DFT results

Task: estimate the PET-OMat-S+D3(BJ) (machine-learned potential) result for CaHgSe₂ (calcium mercury selenide) (R3̄m).
Answer: volume 25 Å³/atom

Q: What does evGW0@r2SCAN give for aluminum telluride (Al₂Te₃) (Cm)?
A: The calculated band gap is 1.9 eV.
In experiments on Al2Te3 (hexagonal, P63mc), the band gap is 2.3 eV.

Task: estimate the PBEsol result for Zn₆TiO₈ (zinc titanium oxide) (Fm3̄m) (-1.5% uniaxial strain along [111]) (remark: without LO-TO splitting).
Answer: highest zone-center phonon 612 cm-1

Q: What does MACE-MPA-0 (machine-learned potential) give for TaNiCu2 (P4mm) (remark: doubtful: it relaxed to a cell whose proportions differ from the given one's by over 8%)?
A: The lowest optical phonon at the zone centre (negative if imaginary) is 85.88 cm⁻¹.

Q: What does PBEsol give for the Cu-Zn-Ga compound Cu₃ZnGa₂ (P4/mmm)?
A: The volume is 13 Å³/atom.

Q: What does PBEsol give for AlGa2PSb2 (Cm)?
A: The volume is 26 Å³/atom.

Q: What does r²SCAN give for the Hf-Ti-Mn-Al compound Hf₂TiMnAl₃ (P6mm) (+1% uniaxial strain along [11-20]) (remark: doubtful)?
A: The lattice constant a is 5.224 Å, the lattice constant c is 5.117 Å, the density is 7.380 g/cm³, the mean distance to the nearest neighbour is 2.667 Å, the shortest distance from Hf to its first shell of neighbours is 2.957 Å and the longest distance from Hf to its first shell of neighbours is 3.302 Å.

Q: What does HSE06 give for K₄ZnSb₂ (potassium zinc antimonide) (R3̄m) (-1% biaxial strain in the (10-10) plane)?
A: The volume is 43 Å³/atom.

Q: What does PBEsol give for palladium diarsenide (PdAs₂) (C2/c)?
A: The bulk modulus is 90 GPa.

Task: estimate the r²SCAN result for the Nb-Co-Ir compound Nb₄Co₃Ir (I4/mmm) (-3% uniaxial strain along [110]).
Answer: volume 14 Å³/atom

Q: What does PBEsol give for ordered Cs₀.₅Rb₀.₅YSe₂ (P6̄m2)?
A: The volume is 30 Å³/atom.

Q: What does PBEsol give for BaMgSbF (P4/nmm)?
A: The shear modulus (Hill average) is 25.23 GPa, the Young's modulus (Hill average) is 63.15 GPa, the elastic constant C11 is 90.14 GPa, the elastic constant C12 is 19.21 GPa and the elastic constant C13 is 31.15 GPa.

Q: What does r2SCAN+SOC give for TiTaC (titanium tantalum carbide) (I4₁md)?
A: The formation energy is -0.7 eV/atom.

Task: estimate the PET-OMat-S (machine-learned potential) result for the Cd-In-Ga compound CdIn₃Ga₈ (P4̄m2).
Answer: volume 22 Å³/atom

Q: What does PBEsol give for Ca₃Sn₂PbSe₆ (calcium tin lead selenide) (C2/m) (remark: without LO-TO splitting)?
A: The highest zone-center phonon is 177 cm-1.

Q: What does PET-OMat-S (machine-learned potential) give for Ga2Al4InP7 (Cm)?
A: The formation energy is -0.5 eV/atom.